Calculated properties

We ran r2SCAN meta-GGA on diffusion of the S_O-V_O complex in rutile germanium dioxide in P42/mnm (path: the lowest for long-range travel within one plane, charge +2) (remark: not checked against measurements) and found that its diffusion barrier is 2.18 eV.
We ran optB86b-vdW on r2SCAN geometries on vacancy-assisted gold migration in ruthenium monosilicide in Pm-3m (on Si's site, paired with a vacancy of Si) (remark: not checked against measurements; activation energies built on it missed their lab check) and found that its barrier to long-range 3D migration is 2.00 eV and its highest transition-state energy among the impurity hops, referenced to the ground-state impurity–vacancy complex is 2.00 eV.